{"formula": "B2 RhAl", "sg": "Pm-3m", "xc": "PBEsol + Boltzmann transport", "remark": "the same calculation in r2SCAN missed its lab check", "EMFP at 295 K (ρλ product / phonon-limited resistivity) [nm]": 40.0, "current-weighted electron MFP at 295 K [nm]": 57.2}